Computed values

Si(100)-2×1 fully covered by H–Si–Si–NH2 dimers with the same orientation along the row, reaction N-H* + SiMe3(NMe2) → N-SiMe3* + HNMe2 (SiMe3(NMe2) = (dimethylamino)trimethylsilane), 1.18 nm² cell, gas at 10 Pa
functional: transition-state theory on optB88-vdW//r2SCAN+rVV10
remark: not checked against measurements
Arrhenius activation energy for desorption of the gaseous product at 250 °C: 0.40 eV
log10 of the desorption rate constant of the gaseous product in s⁻¹ at 250 °C: 11.8